Simulation summary

r2SCAN+SOC gives Sb<sub>Nb</sub> in cubic NbC (1 of 16 replaced) a substitutional energy of 6.2 eV.
r2SCAN meta-GGA predicts that Mo<sub>Ti</sub> (next to 4 C and 2 N) in HfTi<sub>3</sub>C<sub>2</sub>N<sub>2</sub> (space group No. 123) (1 of 12 replaced) has a substitutional energy of 2.4 eV.
PET-OMat-S (machine-learned potential) gives Ge<sub>As</sub> (next to 3 Ga and 1 In) in In<sub>3</sub>Ga<sub>4</sub>As<sub>2</sub>Sb<sub>5</sub> (space group No. 1) (1 of 4 replaced) a substitutional energy of 0.6 eV.
DFT (PBEsol) gives F<sub>O</sub> (next to 6 Sr) in Sr<sub>3</sub>CaO<sub>4</sub> (space group No. 221) (1 of 16 replaced) (remark: doubtful) a substitutional energy of 0.6 eV.
r2SCAN+rVV10 gives S<sub>O</sub> (next to 2 Ge and 1 Si) in GeSiO<sub>4</sub> (space group No. 65) (1 of 32 replaced) a substitutional energy of 6.6 eV.
HSE06 hybrid DFT gives P<sub>As</sub> (site 1 of 3) in CuGe<sub>3</sub>As<sub>4</sub> (space group No. 31) (1 of 16 replaced) a substitutional energy of -0.1 eV.
AM05 predicts that Zn<sub>Fe</sub> in Mg<sub>2</sub>Fe<sub>3</sub>P (space group No. 166) (1 of 12 replaced) (remark: not the ground state; doubtful: it includes the strain energy of another functional's geometry) has a substitutional energy of 0.3 eV.
DFT (PBEsol) gives Cr<sub>V</sub> in gurimite (Ba<sub>3</sub>V<sub>2</sub>O<sub>8</sub>) (1 of 4 replaced) a substitutional energy of 2.5 eV.